First-principles data

ωB97M-V/C-PCM//B3LYP-D4 gives the rupture of the silicon–chlorine bond in Si(OSiH3)2(OH)-Cl (a molecular model of SiO2 with residual chlorine) by the HF2⁻ ion in aqueous medium (3 further explicit waters, etchant at 1 mol/L, direct path with no adduct) (remark: this method missed its lab check; the change with temperature is unreliable) a log10 of the Eyring rate per bond in s⁻¹ (80 °C, 1 mol/L of etchant) of 6.0.
PBEsol on r2SCAN geometries gives the model's 18 O atoms bonded to four Hf in the amorphous HfO2 in a stack of HfO2/SiO2 (both amorphous) between (001)-oriented TiN electrodes with O added at an areal density of 1.7 nm⁻² (remark: atoms' shifts narrowly missed their lab check; one small model of the interface; the shift's zero is unsure by a few tenths of an eV) a mean initial-state O 1s binding-energy shift (relative to the mean line 3 to 5.5 Å from the metal in the amorphous HfO2) of 0.30 eV, a lowest initial-state O 1s binding-energy shift (relative to the mean line 3 to 5.5 Å from the metal in the amorphous HfO2) of -0.05 eV and a highest initial-state O 1s binding-energy shift (relative to the mean line 3 to 5.5 Å from the metal in the amorphous HfO2) of 0.86 eV.
HISS predicts that a defect of charge +2 consisting of holes self-trapped as a peroxide in a loosely packed amorphous InGaZnO4 network of density 5.53 g/cm³ (mean over sites at the top of the valence band) (remark: a learned potential made the glass; not checked against measurements, and a related check on crystals missed) has a transition level below conduction band (+2/0) of 2.26 eV and a transition level above valence band (+2/0) of 1.16 eV.
RPBE gives an isolated W adatom on TiN(111) with F adsorbed at full coverage on the would-be N sites of the next layer (unreacted with the surface) (remark: the same calculation in r2SCAN+rVV10 missed its lab check; rests on an intact structure that is metastable against reacting with the surface; an idealized termination) a binding energy against the free atom (positive if bound) of 0.03 eV.
HSE06 ΔSCF predicts that the mean line of the regular O atoms inside the amorphous SiO2 in a stack of nitrided 4H-SiC(11-20)/SiO2 stack (remark: one small model of the interface) has a core-level O 1s binding energy (from the valence band maximum of 4H-SiC, calibrated to one measured line) of 531.08 eV.
binary-encounter-Bethe (BEB) theory on Hartree-Fock orbitals with an ωB97M-V threshold predicts that gaseous CoCp(N2) (name: (cyclopentadienyl)(dinitrogen)cobalt) (remark: not checked against measurements; Hartree-Fock's electronic state may differ from DFT's) has a peak total electron-impact ionization cross section of 16.7 Å² and an electron energy at the peak of the ionization cross section of 84 eV.
r2SCAN predicts that the Σ41 (910)[001] symmetric tilt grain boundary in bcc Nb (remark: not checked against measurements; may depend on the cell's size) has a work of separation of 4.30 J/m².
PBEsol on HSE06 geometries predicts that the mean line of the regular O atoms inside the amorphous HfO2 in a stack of amorphous HfO2 on amorphous InGaZnO4 (remark: one small model of the interface) has a standard deviation over atoms of the initial-state O 1s shift of 0.24 eV.